Calculated properties

formula & system & functional & remark & a_iso(⁶⁷Zn) [MHz] & ⁶⁷Zn hyperfine principal value (smallest in magnitude) [MHz] & principal ⁶⁷Zn hyperfine coupling constant of intermediate magnitude [MHz] & ⁶⁷Zn hyperfine coupling Azz (largest-magnitude principal value) [MHz] \\
\hline
low-density amorphous structure of InGaZnO4 at 4.75 grams per cubic centimetre & Zn atom (neighbours O at 1.86, 1.95, 2.00 and 2.18 Å; nearest metal Ga at 2.86 Å; 4.53 Å from the defect) at interstitial H (charge 0; as H on metal; nearest metals Zn at 1.6 Å, In at 2.1 Å, Zn at 3.2 Å, In at 3.5 Å and Ga at 3.6 Å) & LAK on r²SCAN geometries & a learned potential made the glass; the structure isn't a minimum in HSE06; the isotropic part lacks core polarization; this form is never the stable one in HSE06 & -4.5 & -1.6 & -4.6 & -7.2 \\